Calculated properties

Calculations on a Si atom (bonded to 3 C and Cl) of intact adsorbed SiMe3Cl on fluorinated monoclinic HfO2(001), with 7.6 bridging F per nm² (coverage 0.95 per nm²) with r²SCAN+rVV10 (remark: one of several forms of this termination; the surface is metastable, as it has a lower form; at best metastable, as a reacted form is lower) yield a length of the shortest silicon–carbon bond of 1.85 Å, a distance from Si to its farthest bonded C neighbor of 1.86 Å, a Si–Cl bond length of 2.14 Å and a vertical distance above the highest heavy atom of the adsorbate-free surface of 2.9 Å.